Simulation summary

HSEsol predicts that tetragonal MgBeTe2 [I-42d] has a volume per atom of 26.9 Å3/atom.

r2SCAN+U gives Li4Co3CrO8 [R-3m] an enthalpy of formation of -1.84 eV/atom.

DFT-r2SCAN gives orthorhombic RhO(OH) [Pmn2_1] a density ρ of 6.87 g cm⁻³ and a cohesive energy (E_coh) of 4.38 eV/atom.

DFT-HSE06 predicts that (SO2)(SCl3)(SO3Cl) [P1] has a calculated band gap Eg of 3.93 eV.